monoclinic O2Zr (P21/c), oxygen–zirconium divacancy (V(O)–V(Zr)), charge -3, spin 1/2, on the O site with 3 Zr at a mean 2.09 Å, about C1 symmetry, nucleus: Zr with 6 O at 2.05 to 2.27 Å, 3.43 Å from the atom with the most spin by HSE06 (remark: hardly checked against measurements for such a metal; much of the isotropic part may be the PAW potential's error; the isotropic part is numerically unsure by about 3 MHz; the orbital term is left out, and may be large; the isotropic part lacks core polarization) → smallest-magnitude principal value of the ⁹¹Zr hyperfine tensor -38.3 MHz, intermediate-magnitude principal value of the ⁹¹Zr hyperfine tensor -50.4 MHz, largest-magnitude principal value of the ⁹¹Zr hyperfine tensor -81.4 MHz
HfZrO4 (Pc), Ga on Hf's site, polar orthorhombic phase, Hf and Zr in alternate (001) planes, charge -2, spin 1/2, about C1 symmetry, nucleus: Zr with 7 O at 2.01 to 2.29 Å, 3.46 Å from the atom with the most spin by HSE06 (remark: this charge is never the stable one; the isotropic part is numerically unsure by about 3 MHz; the isotropic part lacks core polarization) → smallest-magnitude principal value of the ⁹¹Zr hyperfine tensor -2.77 MHz, intermediate-magnitude principal value of the ⁹¹Zr hyperfine tensor -3.48 MHz, largest-magnitude principal value of the ⁹¹Zr hyperfine tensor -4.95 MHz